ordered Hf₀.₅Ti₀.₅O₂ (space group Pnc2, No. 30), neutral O vacancy (next to 1 Hf and 2 Ti), 24-site supercell / RS-DDH / calculated maximum gap around the Fermi energy: 3.195 eV / calculated highest occupied to lowest unoccupied eigenvalue gap: 1.640 eV [experiment: Hf0.5Ti0.5O2 (orthorhombic, Pbcn): optical gap 3.42 eV (film, annealed, indirect allowed transition, XPS Hf:Ti 0.38:0.62, optical absorption)]
ScSiSe₃, Si-site Tl in a sheet, sublattice concentration 1/8 / hybrid DFT (HSE06) / calculated maximum gap around the Fermi energy: 1.036 eV / calculated highest occupied to lowest unoccupied eigenvalue gap: 1.036 eV / net spin magnetic moment per cell: 1 μB / largest local spin magnetic moment μ_spin: 0.166 μB
RuRh4Al5 (space group P4/mmm), (110) surface, 8.4 Å film / hybrid DFT (HSE06) / calculated energy band gap: 0.00 eV
Cs₄RhO₄ (space group C2/m, No. 12), (010) slab, film thickness 6.6 Å / DFT (PBEsol) / valence band maximum below the vacuum level: 1.75 eV